When a surface Si atom (bonded to 2 Si and 4 Ti, and to Ru of the adsorbate; 0.1 Å above the adsorbate-free surface's top heavy atom) beside intact adsorbed RuCp2 on bare C54-TiSi2(001) (coverage 0.64 per nm²) is calculated with r²SCAN+rVV10 (remark: the thin slab distorts; the surface is metastable, as it has a lower form; partly dissociated, with a bond stretched by over 18%), the shortest Si–Si bond is 2.57 Å, the maximum bond distance r$_{max}$(Si–Si) is 2.61 Å, the Si-Ti bond length (min) is 2.60 Å, the largest bonded Si–Ti distance is 2.88 Å and the Si(surface)-Ru(adsorbate) bond distance is 2.36 Å.